Sn$_3$AgPd$_5$ in P6$_3$/mcm, no. 193, (11$\bar{2}$0) facet, thickness t = 7.9 Å / DFT-HSE06 / N(E) within ~0.2 eV of E$_F$: 0.326 states/eV per atom
TiGeO$_4$ in I$\bar{4}$m2, no. 119, (100) facet, thickness t = 3.7 Å / r²SCAN+SOC / ionisation energy: 8.5 eV